* GaAl2PSb2 [P3m1]: r²SCAN lattice constant a 4.206 Å, lattice constant c 10.31 Å, density 4.184 g/cm³, mean distance to the nearest neighbour 2.517 Å
* TiAu4Ag [C2/m]: LDA (VWN) (remark: doubtful: the cells may differ in a second way, such as a distortion that only some of them made, so their differences needn't come from the stated change) density of states within about 0.2 eV of the Fermi level 0.601 states/eV per atom